DFT results

rhombohedral KNaHg2Br6 in R-3, rhombohedral, neutral Br vacancy defect (Vac_Br), 40-site supercell, all Δμ = 0 relative to the elemental phases; hybrid DFT (HSE06) (remark: doubtful: it includes the strain energy of another functional's geometry); formation energy E_f 1.71 eV
trigonal Na3Ba3PBi2 in P31m, trigonal, neutral Bi vacancy defect (Vac_Bi), 27-site supercell, all Δμ = 0 relative to the elemental phases; hybrid DFT (HSE06) (remark: doubtful: it includes the strain energy of another functional's geometry); formation energy E_f 3.69 eV
tetragonal Ir2RhAl3 in P4/mmm, tetragonal, neutral Ir vacancy defect (Vac_Ir), 24-site supercell, all Δμ = 0 relative to the elemental phases; rev-vdW-DF2 (remark: doubtful: it includes the strain energy of another functional's geometry); formation energy E_f 1.75 eV
monoclinic Pb4SnS5 in C2/m, monoclinic, neutral Pb vacancy defect (Vac_Pb) (site 1 of 2), 30-site supercell, all Δμ = 0 relative to the elemental phases; r²SCAN+rVV10; formation energy E_f 1.49 eV
cubic NbCo5 in F-43m, cubic, neutral Co vacancy defect (Vac_Co) (16-fold site), niobium-rich, 24 atoms/cell; PET-OMat-S (machine-learned potential); formation energy E_f 1.78 eV
tetragonal MgTi2FeIr2Ga2 in P-4m2, tetragonal, neutral Ti-on-Ir antisite defect (Ti_Ir) (8-fold site), 32-site supercell, all Δμ = 0 relative to the elemental phases; MACE-MPA-0 (machine-learned potential); formation energy E_f 2.08 eV
cubic MgGa3 in Pm-3m, cubic, neutral Ga vacancy defect (Vac_Ga), gallium-rich, 32 atoms/cell; MACE-MPA-0 (machine-learned potential); formation energy E_f 0.39 eV
Co5Ni2Al7 in P-1, neutral Al-on-Co antisite (site 1 of 3), 28-atom cell, from the pure elements; r²SCAN+rVV10 (remark: doubtful: it includes the strain energy of another functional's geometry); formation energy E_f 1.33 eV